r²SCAN gives YOs4P12 (space group #204) a free-carrier plasma energy without interband screening of 1.69 eV, a lowest bulk plasmon energy of 22.40 eV, a fraction of incident sunlight absorbed by an opaque specimen of 60 %, a luminous transmittance T_lum for a 10 nm thin film of 30 % and a mean interband ε″ (800–2500 nm) of 7.5.
r²SCAN predicts that Ca3Al2Si4 (space group #12) has a mean atoms-in-molecules (AIM) basin volume for Ca of 14.4 Å^3, a mean atoms-in-molecules (AIM) basin volume for Al of 9.0 Å^3 and a mean atoms-in-molecules (AIM) basin volume for Si of 32.7 Å^3.
r²SCAN gives CaPt2ZnSi (space group #129) (remark: elastically unstable) a ρ of 9.76 g cm⁻³.
r²SCAN predicts that AmMo2O7F (space group #13) has a mean Bader charge on americium atoms of 2.32 e, a mean Bader charge on molybdenum atoms of 2.79 e, a mean Bader charge on oxygen atoms of -1.02 e and a mean Bader charge on fluorine atoms of -0.75 e.
r2SCAN+rVV10 predicts that C2H12Cl2N8O10Sr (space group #2) has a carbon 2p occupation number per atom of 1.6, a VBM-referenced center of mass of the occupied C 2p partial DOS of -5.85 eV, an oxygen 2p occupation number per atom of 4.7, a VBM-referenced center of mass of the occupied O 2p partial DOS of -3.35 eV, a nitrogen 2p occupation number per atom of 3.8 and a VBM-referenced center of mass of the occupied N 2p partial DOS of -4.68 eV.
r²SCAN gives TiAuGaAl (space group #47) a magnitude of the Ga quadrupole coupling constant of 32.6 MHz, a Ga NQR frequency ν_NQR (highest line) of 16.6 MHz, an electric field gradient (EFG) Vzz at aluminum nuclei of 2.20 ×10²¹ V/m², an electric field gradient asymmetry η at the aluminum nucleus of 0.35, a magnitude of the Al quadrupole coupling constant of 7.80 MHz and an Al NQR frequency ν_NQR (highest line) of 2.29 MHz.
r2SCAN+rVV10 predicts that SrIn2NpBr8 (space group #10) has a computed minimum vertical gap between the valence and conduction bands of 0.71 eV and a bandgap calculated with spin–orbit coupling (SOC) of 0.69 eV.
r²SCAN predicts that V7W2Mo2 (space group #12) has a mean Bader charge on vanadium atoms of 0.52 e, a mean Bader charge on tungsten atoms of -1.09 e and a mean Bader charge on molybdenum atoms of -0.74 e.
r²SCAN predicts that TaIr3Ga2 (space group #123) has a free-carrier plasma energy without interband screening of 6.06 eV, a lowest bulk plasmon energy of 22.96 eV, a fraction of incident sunlight absorbed by an opaque specimen of 45 %, a luminous transmittance T_lum for a 10 nm thin film of 20 %, a hyperbolic spectral bandwidth Δ(ħω) of 0.00 eV and a mean interband ε″ (800–2500 nm) of 12.
r²SCAN predicts that Rb2LaNb2O7Cl (space group P4/mmm) has an elastic modulus c11 of 185 GPa, an elastic modulus c12 of 5.8 GPa, an elastic modulus c13 of 31.7 GPa, an elastic modulus c33 of 75.1 GPa, an elastic modulus c44 of 13.1 GPa and an elastic modulus c66 of 47.6 GPa.
r2SCAN+U+rVV10 predicts that KTi2Cl6 (space group C2/m) has a computed minimum vertical gap between the valence and conduction bands of 0.57 eV.
r²SCAN gives Mg6ZnIn2 (space group #189) a free-carrier plasma energy without interband screening of 5.96 eV, a minimum unscreened ħω_p over polarizations of 5.04 eV, a lowest bulk plasmon energy of 11.44 eV, a −Re(ε)/Im(ε) at a wavelength of 633 nm of 1.0, a fraction of incident sunlight absorbed by an opaque specimen of 22 % and a luminous transmittance T_lum for a 10 nm thin film of 13 %.
r²SCAN gives TaV5Mo6 (space group #71) an elastic modulus c11 of 314 GPa, an elastic modulus c12 of 161 GPa, an elastic modulus c13 of 228 GPa, an elastic modulus c22 of 391 GPa, an elastic modulus c23 of 159 GPa and an elastic modulus c33 of 325 GPa.
r2SCAN+rVV10 gives Fe4TeSe3 (space group #38) an electric field gradient (EFG) Vzz at tellurium nuclei of 2.66 ×10²¹ V/m² and an electric field gradient asymmetry η at the tellurium nucleus of 0.49.
r²SCAN predicts that Ca2AgGeSi2 (space group #69) has a bulk modulus K of 65 GPa.
r²SCAN gives CaIn2Ga (space group P4/mmm) a Drude plasma energy ħΩ_p of 7.45 eV, an rms band velocity at the Fermi level of 11.4 ×10⁵ m/s, a ρ0 × λ of 10.4 ×10⁻¹⁶ Ω m², a smallest intraband plasma frequency of 7.35 eV, a plasma frequency along the direction where it is highest of 7.64 eV and a ρλ product along the best axis of 9.85 ×10⁻¹⁶ Ω m².